First-principles data

| Crystal | Symmetry | Method | Shear modulus [GPa] | Young modulus [GPa] |
|---|---|---|---|---|
| Hf3Zn5 | R-3m | r2SCAN | 69 | 174 |
| Er2Sn2O7 pyrochlore | - | r2SCAN | 106 | 269 |
| Ir2CuP2Br | I4/mmm | r2SCAN | 48 | 127 |
| Y2WOs3Si4 | C222 | r2SCAN | 78 | 203 |
| LaMgPd | P-62m | r2SCAN | 21 | 56 |
| RaZn3O4 | P3121 | r2SCAN+rVV10 | 45 | 120 |
| B3C26N3 | R3m | r2SCAN+D4 | 114 | 276 |
| Pt6SnBi | Cmcm | PBEsol | 38 | 107 |
| Ag3TaTe4 | P-43m | r2SCAN | 10 | 26 |
| NdCuO3 | R-3c | r2SCAN+U | 89 | 229 |
| Sc5BiSb4 | I4/m | r2SCAN+rVV10 | 41 | 102 |
| Cu2S | P43212 | r2SCAN+rVV10 | 33 | 90 |
| LiSrCo25Ni15Al4B12 | R3m | r2SCAN | 97 | 252 |
| AgAlBr4 | I-4 | r2SCAN+rVV10 | 5 | 13 |
| Na5AuO3 | Ibam | r2SCAN | 30 | 76 |
| TiSn2 | Fddd | r2SCAN | 37 | 95 |
| BeGaAsTe | R3m | r2SCAN+rVV10 | 44 | 109 |
| Ba2PtAu2 | C2/m | r2SCAN | 14 | 37 |
| YO | P-3m1 | r2SCAN | 38 | 98 |
| Zr2GeAs | Cmcm | r2SCAN | 58 | 151 |
| LaZn3Al2 | Cmmm | r2SCAN | 49 | 122 |
| Ba4SrGe3 | I4/mcm | PBEsol | 16 | 40 |
| ErIr3B | Pm-3m | r2SCAN | 120 | 310 |
| AgCu2TaTe2S2 | P222 | r2SCAN | 19 | 48 |